- Hf2ZrS6 in #12, 2D sheet, 1 ML: RPBE electron affinity 5.04 eV
- Pb2SnSe2Te (110) in #139, d_slab = 12.2 Å: LDA electron affinity 3.96 eV
- B1 PbSe (001), d_slab = 9.3 Å: r2SCAN electron affinity 3.55 eV; vs experiment: PbSe (Fm-3m): electron affinity 4.2 eV
- CdHgS2 (100) in #31, d_slab = 8.3 Å: RPBE electron affinity 4.29 eV
- GaAlNAs (11-20) in #160, d_slab = 7.2 Å: PBE electron affinity 4.59 eV
- SrPbCl4, film, in (11-20) orientation,, approximately 8 Å thick, {110} in cubic notation: PBE0@PBE electron affinity 2.13 eV
- anatase TiO2 (110), d_slab = 6.7 Å: PBEsol electron affinity 4.31 eV; vs experiment: TiO2 (anatase, I41/amd): electron affinity 4.1 eV (conduction band minimum relative to vacuum)
- AlSb (110), d_slab = 17.6 Å: RPBE electron affinity 3.97 eV; vs experiment: electron affinity 3.6 eV (single crystal, (110) face, 300 K)
- Sr2CaF6 in P-3m1, (11-20) surface, 3.9 Å film: PBEsol electron affinity 0.93 eV
- W2CrMoO12 in #8, 2D sheet, 1 ML: r²SCAN+rVV10 (remark: doubtful) electron affinity 6.92 eV
- Cs2TiCl6 (111) in #225, d_slab = 17.6 Å: HSE06 electron affinity 3.85 eV
- GeSb2S2Te2, neutral point defect S_Te (next to 3 Sb) in a sheet, 28-atom supercell: PBEsol (remark: doubtful) electron affinity 5.10 eV
- GaAs (110), d_slab = 10.1 Å: r2SCAN electron affinity 4.15 eV; vs experiment: electron affinity 4.07 eV (single crystal, (110) face, photoelectric threshold minus gap)
- SrSbBr (100) in #43, d_slab = 3.7 Å: PBE0@PBE (remark: doubtful: the cells may differ in a second way, such as a distortion that only some of them made, so their differences needn't come from the stated change) electron affinity 2.36 eV
- BaGeF6 in R-3m, (11-20) surface, 11.2 Å film: HSE06@PBE electron affinity 2.99 eV
- AlN (10-10), d_slab = 10.8 Å: r²SCAN+rVV10 electron affinity 2.78 eV; vs experiment: AlN (wurtzite, P63mc): electron affinity 1.9 eV (298 K)